Computed values

Formula & Space group & Method & Remark & Result \\
\hline
orthorhombic Ni$_2$SiSr & No. 59 & r²SCAN & - & flat-surface solar absorptance 44 %; localised surface plasmon Q factor (−ε$_1$/ε$_2$) for 800 nm light 0.15; reflectivity R(λ = 800 nm) 59 %; T$_{vis}$ (daylight, 10 nm thick film) 32 %; reflectivity difference ΔR between polarisations at λ = 800 nm 28 points \\
tetragonal LiMoO$_6$Rb$_5$ & No. 111 & r²SCAN & - & ⁷Li NQR frequency 0.406 MHz; quadrupole coupling constant C$_Q$ of ⁷Li 0.812 MHz \\
BaAl6Ge2 & P4/mmm & GGA-PBEsol & - & computed energy band gap 0.00 eV \\
Na3NXe & Pm-3m & r2SCAN+rVV10 & - & mean atomic volume 23.1 Å^3/atom \\
trigonal AsCaCdH & No. 156 & r²SCAN & - & net spin moment 0.00 μB/atom \\
orthorhombic H$_3$Li$_2$Na & No. 71 & HSE & - & computed energy band gap 3.44 eV \\
Yb3AuIn3Ge2 & P-62m & r²SCAN & - & heat of formation -0.71 eV atom⁻¹ \\
monoclinic CuHS & No. 13 & r2SCAN+D4 & without LO-TO splitting & top zone-centre optical mode 2544 cm-1 \\